{"formula": "bare TiN(100)", "case": "reaction Ru(tmm)(CO)3 → Ru(tmm)(CO)2* + CO* (Ru(tmm)(CO)3 = tricarbonyl(trimethylenemethane)ruthenium) at a full inhibitor layer of 1,2,4-triazole (bound by triazole → C2H2N3* + ½ H2; 5.6 per nm²), less one molecule per cell,, 1.78 nm² cell", "xc": "rev-vdW-DF2//r2SCAN+rVV10", "remark": "not checked against measurements; its electronic state is in doubt", "reaction energy (from the separated reactants to the adsorbed products) [eV]": -0.26}
{"formula": "low-density a-InGaZnO₄ (ρ = 4.75 g/cm³)", "case": "Zn atom (bonded to 3 O at 1.82 to 2.02 Å), melt-quench model no. 8, without defects", "xc": "r²SCAN", "remark": "such values missed their lab check; a learned potential made the glass", "quadrupole coupling C_Q of ⁶⁷Zn [MHz]": 54.1, "field-gradient asymmetry η": 0.71}
{"formula": "the gas-phase reaction CH3CCCCH → CH2CCCCH + H", "xc": "optB88-vdW//PBE0-D3(BJ)", "reaction enthalpy at 298 K [kJ/mol]": 343.2}
{"formula": "zinc-blende Ge₀.₅Si₀.₅", "case": "Cu substitutional on Ge (CuGe), ordered approximant, net defect charge -1 e, 1×10²⁶ defects/m³, e-ph scattering omitted", "xc": "r2SCAN + T-matrix and Boltzmann transport", "remark": "this method missed its lab check on dopants that give free carriers; rough, as its electronic state depends on the k-points; the real, disordered material conducts heat much less well; sensitive to a small gap between the defect's levels", "lattice thermal conductivity at 300 K (with only the defect's mass change) [W/(m K)]": 124, "lattice thermal conductivity at 300 K (with only the defect's force-constant change) [W/(m K)]": 29.0}
{"formula": "gas-phase dissociative ionization e⁻ + SiCl3(NEt2) → SiCl2(NEt2)⁺ + Cl + 2 e⁻", "xc": "r2SCAN-D4//ωB97X-D3(BJ)", "remark": "not checked against measurements", "thermochemical threshold energy at 0 K [eV]": 11.20}
{"formula": "gas-phase dissociative electron attachment e⁻ + Hf(NEtMe)3 → Hf(NEtMe)2⁻ + NEtMe", "xc": "PBE0-D3(BJ)//ωB97X-D3(BJ)", "remark": "not checked against measurements", "thermochemical threshold energy at 0 K [eV]": 3.72}
{"formula": "the gas-phase dissociative electron attachment e⁻ + CpH → C5H5 (SMILES [C]1=CCC=C1) + H⁻", "case": "parent molecule: cyclopentadiene", "xc": "r2SCAN-D4//ωB97X-D3(BJ)", "remark": "not checked against measurements", "thermochemical threshold energy at 0 K [eV]": 4.03}
{"formula": "monoclinic ZrO₂ of space group P21/c doped with Al (12.5% of cation sites) and Si (6.25% of cation sites), compensated by vacancies on 3.12% of O sites", "case": "zero stress, one Zr₂₆Al₄Si₂O₆₂ special quasirandom structure (SQS)", "xc": "r2SCAN+rVV10", "effective coordination number of O": 2.9, "mean bond length of O [Å]": 2.035}
{"formula": "β-Ga₂O₃", "sg": "C2/m, monoclinic", "case": "Er substitutional on Ga (ErGa), neutral defect on the octahedrally coordinated Ga site", "xc": "PBEsol", "distance from Er to O (the 3 nearest O) [Å]": 2.13, "stretching force constant between Er and O (the 3 nearest O) [eV/Å²]": 8.9, "distance from Er to O (the 4th nearest O) [Å]": 2.23, "stretching force constant between Er and O (the 4th nearest O) [eV/Å²]": 4.8, "distance from Er to O (the 5th to 6th nearest O) [Å]": 2.26, "stretching force constant between Er and O (the 5th to 6th nearest O) [eV/Å²]": 3.7}
{"formula": "aqueous C10H12N2O8⁴⁻", "case": "singlet; ligand, in any protonation state: ethylenediaminetetraacetate", "xc": "ωB97M-V/SMD//B3LYP-D4 with 12 explicit outer waters", "mean total intrinsic atomic orbital charge on the outer waters [e]": -1.11}
{"formula": "gas-phase reaction LaMe3 + H2O → LaMe2(OH) + CH4", "xc": "ωB97M(2)//PBE0-D3(BJ)", "remark": "not checked against measurements", "reaction enthalpy at 298 K [kJ/mol]": -203.3}
{"formula": "isolated system of one neutral potassium atom and one neutral copper atom", "case": "lowest electronic state found, relative to the separated-atom limit", "xc": "scalar-relativistic Hartree-Fock", "remark": "not checked against measurements", "interaction energy (1.1 Å apart) [eV]": 49.56, "interaction energy (1.2 Å apart) [eV]": 33.06, "interaction energy (1.3 Å apart) [eV]": 22.24, "interaction energy (1.4 Å apart) [eV]": 15.18, "interaction energy (1.5 Å apart) [eV]": 10.58, "interaction energy (1.6 Å apart) [eV]": 7.543}